SrCa$_{3}$La$_{2}$Sb$_{2}$O$_{12}$ (P1), (100) facet by r2SCAN meta-GGA => γ$_{surf}$ 1.3 J/m²